Computed values

LC-ωPBE-D3(BJ)/SMD//B3LYP-D4 with no outer waters and a literature proton hydration energy run on deprotonation of aqueous [Fe(NH3)(H2O)5]³⁺ to give [Fe(NH3)(OH)(H2O)4]²⁺ and H⁺ (remark: the same calculation in ωB97M-V/SMD missed its lab check; the method's mean absolute error on like measurements is 4.1 log units) finished: pKa value at 25 °C = -5.1